First-principles data

Valence-band holes in Li5NCl2 (space group R-3m, rhombohedral) was studied in r2SCAN+SOC, where its Seebeck coefficient at 600 K (doping 1e+18 per cm³) equals 696 μV/K, its Seebeck coefficient at 600 K (doping 1e+19 per cm³) equals 497 μV/K, its Seebeck coefficient at 600 K (doping 1e+20 per cm³) equals 299 μV/K and its Seebeck coefficient at 600 K (doping 1e+21 per cm³) equals 106 μV/K. Within HSE06+SOC, electrons in the conduction band of CaTiGeO5 (space group C2/c, monoclinic) is found to have a Seebeck coefficient at 600 K (doping 1e+18 per cm³) of -638 μV/K, a Seebeck coefficient at 600 K (doping 1e+19 per cm³) of -441 μV/K, a Seebeck coefficient at 600 K (doping 1e+20 per cm³) of -254 μV/K and a Seebeck coefficient at 600 K (doping 1e+21 per cm³) of -126 μV/K.